DFT results

Al6Se5S [P3m1, No. 156], +3% (0001) biaxial strain by MACE-MPA-0+D3(BJ) (machine-learned potential) -> E(ε) − E(0) 13.28 meV per atom, avg. in-plane stress (+ = tension) 2.607 GPa
BaSr2Ti3O9 [P4/mmm], +2% biaxial strain in the (100) plane by rigid-ion Morse (force field) -> E(ε) − E(0) 6.784 meV per atom, avg. in-plane stress (+ = tension) 4.275 GPa
Fe5Co2Ni [Cmm2], +1% uniaxial strain along [100] by EAM (force field) -> E(ε) − E(0) 0.267 meV per atom, uniaxial tensile stress (negative in compression) 0.754 GPa
ZrTa4Mo [Amm2], -3% biaxial strain in the (010) plane by CHGNet 0.3.0 (machine-learned potential) -> E(ε) − E(0) 11.66 meV per atom, avg. in-plane stress (+ = tension) -3.055 GPa
SbGa3Se4Te2 [Cm], +1.6% uniaxial strain along [100], other dimensions held by r2SCAN meta-GGA -> E(ε) − E(0) 1.000 meV per atom, uniaxial tensile stress (negative in compression) 0.741 GPa
Hf2TiSSe5 [P3m1, No. 156], +1.5% (0001) biaxial strain by r2SCAN+D3(BJ) -> E(ε) − E(0) 4.559 meV per atom, avg. in-plane stress (+ = tension) 2.162 GPa
silver aluminum sulfide [P3m1, No. 156], +1.5% [1-100]/[0001] shear strain by r2SCAN meta-GGA -> E(ε) − E(0) 0.279 meV per atom, shear stress σ_s 0.339 GPa
In2Al2NAs3 [Pmm2], -1% uniaxial strain along [001] by GFN1-xTB (tight binding) (remark: doubtful: it relaxed to a cell whose proportions differ from the given one's by over 8%) -> E(ε) − E(0) 0.094 meV per atom, uniaxial tensile stress (negative in compression) -0.076 GPa
Pd2Cu2Sn [C2/m], +3% biaxial strain in the (001) plane by PET-OMat-S (machine-learned potential) -> E(ε) − E(0) 10.14 meV per atom, avg. in-plane stress (+ = tension) 3.435 GPa
Hf2Ti2MoIr3 [I-4m2, No. 119], +0.5% (001) biaxial strain by r2SCAN meta-GGA -> E(ε) − E(0) 0.913 meV per atom, avg. in-plane stress (+ = tension) 2.034 GPa
ordered In0.5Ga0.5S0.5Se0.5 [R3m, No. 160], -0.8% (0001) biaxial strain by DFT-LDA -> E(ε) − E(0) 1.068 meV per atom, avg. in-plane stress (+ = tension) -0.902 GPa
sulfur [P3_221, No. 154], +4.5% (11-20) biaxial strain by MACE-MPA-0+D3(BJ) (machine-learned potential) -> E(ε) − E(0) 14.88 meV per atom, avg. in-plane stress (+ = tension) 1.935 GPa
SiSe2 [P21/c], -1% uniaxial strain along [010] by DFT (PBEsol) -> E(ε) − E(0) 0.147 meV per atom, uniaxial tensile stress (negative in compression) -0.146 GPa
WPd2Pt [I4/mmm, No. 139], +4.5% biaxial strain in (001), no Poisson relaxation by MACE-MPA-0 (machine-learned potential) -> E(ε) − E(0) 89.63 meV per atom, avg. in-plane stress (+ = tension) 18.48 GPa
SmAsSe [P4/nmm, No. 129], -3.6% biaxial strain in (001), no Poisson relaxation by SevenNet-0 (machine-learned potential) -> E(ε) − E(0) 39.17 meV per atom, avg. in-plane stress (+ = tension) -7.943 GPa
TaMo7 [P4/mmm, No. 123], -2.4% [110] uniaxial strain by r2SCAN meta-GGA -> E(ε) − E(0) 12.39 meV per atom, uniaxial tensile stress (negative in compression) -10.38 GPa